DFT results

Q: What does vdW-DF-C09 give for a Ba-on-Sr substitution in intermetallic Sr2Pt3Sn in R-3m (1 in 8)?
A: The substitution energy is 0.30 eV.

Task: estimate the OFR2 result for a S-on-N substitution in zirconium nitride Zr4N in Pm-3m (1 in 8) (remark: doubtful: it includes the strain energy of another functional's geometry).
Answer: substitution energy 0.84 eV

Task: estimate the SevenNet-l3i5 (machine-learned potential) result for Ta substituting for V in NbVFe2 in P4/mmm (1 in 8) (remark: doubtful: it relaxed to a cell whose proportions differ from the given one's by over 8%).
Answer: substitution energy 0.02 eV

Q: What does r2SCAN meta-GGA give for a Sn-on-Si substitution in ditantalum silicide in I4/mcm (1 in 8)?
A: The substitution energy is 3.14 eV.

Q: What does r2SCAN meta-GGA give for a Sn-on-Zn substitution (4-fold site) in intermetallic La2ScZn3Ga4 in C222 (1 in 9)?
A: The substitution energy is -0.48 eV.

Q: What does DFT (PBEsol) give for a Sn-on-Zr substitution (next to 3 S and 3 Se) in a sheet of Zr2TiS3Se3 (1 in 6)?
A: The substitution energy is 3.60 eV.

Task: estimate the DFT-LDA result for a Zr-on-Sn substitution in ordered chalcopyrite zinc tin phosphide (1 in 8) (remark: doubtful: it includes the strain energy of another functional's geometry).
Answer: substitution energy -0.64 eV

Q: What does r2SCAN meta-GGA give for O substituting for B (next to 5 B and 1 C) in B13C2 in R-3m (1 in 52)?
A: The substitution energy is 0.04 eV.

Q: What does r2SCAN meta-GGA give for a Si-on-In substitution (site 3 of 4) in In7P6As in Imm2 (1 in 14) (remark: doubtful)?
A: The substitution energy is 1.41 eV.

Task: estimate the r2SCAN meta-GGA result for a P-on-O substitution in karelianite (vanadium(III) oxide) (1 in 24) (remark: doubtful: the cells may be in different spin or electronic states, so their differences needn't come from the stated change).
Answer: substitution energy 6.59 eV

Task: estimate the vdW-DF3-opt2 result for a Hf-on-La substitution in intermetallic La2Zn4GaAl3 in C222 (1 in 6) (remark: doubtful: it includes the strain energy of another functional's geometry).
Answer: substitution energy 2.24 eV

Task: estimate the DFT (PBEsol) result for a N-on-O substitution (2-fold site) in hexagonal potassium lithium sulfate (1 in 24).
Answer: substitution energy 5.15 eV

Task: estimate the HSE06 hybrid DFT result for S substituting for N (next to 3 Mo and 2 Zr) in ZrMoN2 in P-6m2 (1 in 16).
Answer: substitution energy 0.71 eV

Task: estimate the MACE-MPA-0+D3(BJ) (machine-learned potential) result for a Br-on-S substitution (site 2 of 3) in indium(III) sulfide in Pbam (1 in 24).
Answer: substitution energy -0.15 eV

Task: estimate the r²SCAN+D4 result for Br substituting for Se in Ba2Ag2SeTeF2 in P4mm (1 in 4) (remark: doubtful: it includes the strain energy of another functional's geometry).
Answer: substitution energy 0.67 eV

Q: What does MS-B86bl give for a Si-on-Sn substitution (site 2 of 2) in beryllium cadmium tin arsenide BeCdSn2As4 in I-4 (1 in 8) (remark: doubtful: it includes the strain energy of another functional's geometry)?
A: The substitution energy is 0.01 eV.

Q: What does r²SCAN+D3(BJ) give for a Sb-on-P substitution in GaAl3PAs3 in P3m1 (1 in 4)?
A: The substitution energy is 1.27 eV.

Q: What does BEEF-vdW give for a W-on-Mo substitution in intermetallic Ta7Mo in P4/mmm (1 in 4) (remark: doubtful: it includes the strain energy of another functional's geometry)?
A: The substitution energy is 0.12 eV.

Task: estimate the r2SCAN meta-GGA result for a Zn-on-Al substitution in chromium iron aluminum boride CrFe2AlB4 in Pmmm (1 in 4).
Answer: substitution energy 0.88 eV

Task: estimate the MACE-MPA-0 (machine-learned potential) result for a Ga-on-Si substitution (site 3 of 3) in Si4GeSn3 in Pmm2 (1 in 16).
Answer: substitution energy -0.10 eV

Q: What does DFT (PBEsol) give for a Zn-on-Cd substitution in CdInAsS in R3m (1 in 7)?
A: The substitution energy is -0.06 eV.

Task: estimate the r2SCAN meta-GGA result for a Hg-on-Zn substitution (site 4 of 4) in Cd2Zn4SSe5 in Cm (1 in 12).
Answer: substitution energy 1.31 eV

Q: What does r2SCAN meta-GGA give for Pd substituting for Pt in BaPt2 in Fd-3m (1 in 16)?
A: The substitution energy is 0.25 eV.

Q: What does DFT-LDA give for Ta substituting for Ag in chalcopyrite AgInS2 in I-42d (1 in 10) (remark: doubtful: it includes the strain energy of another functional's geometry)?
A: The substitution energy is 1.92 eV.

Q: What does DFT (PBEsol) give for a Cu-on-Ge substitution in Cd2GeAs4 in Pnma (1 in 4) (remark: doubtful)?
A: The substitution energy is 1.42 eV.

Task: estimate the DFT-LDA result for a Ga-on-Zn substitution in calcium zinc nitride Ca2ZnN2 in I4/mmm (1 in 5) (remark: doubtful: it includes the strain energy of another functional's geometry).
Answer: substitution energy 0.24 eV

Q: What does r2SCAN meta-GGA give for an In-on-Sn substitution in potassium tantalum tin oxide K2TaSnO6 in Fm-3m (1 in 4)?
A: The substitution energy is 2.50 eV.

Q: What does PET-OMAD-S (machine-learned potential) give for a La-on-Ca substitution in intermetallic CaPd3Au2 in P6/mmm (1 in 6)?
A: The substitution energy is -0.80 eV.

Task: estimate the MACE-MPA-0+D3(BJ) (machine-learned potential) result for a P-on-O substitution (site 2 of 3) in KInGe2O6 in C2/c (1 in 24).
Answer: substitution energy 5.62 eV

Q: What does r²SCAN+rVV10 give for an In-on-Al substitution in K2H2AlOF5 in Cmcm (1 in 4) (remark: doubtful: it relaxed to a cell whose proportions differ from the given one's by over 8%)?
A: The substitution energy is 4.84 eV.

Task: estimate the SevenNet-0 (machine-learned potential) result for a Be-on-Ni substitution in intermetallic Ni3In in Pm-3m (1 in 24).
Answer: substitution energy -0.11 eV

Task: estimate the r2SCAN meta-GGA result for Nb substituting for V in VMo in Pm-3m (1 in 16).
Answer: substitution energy 0.25 eV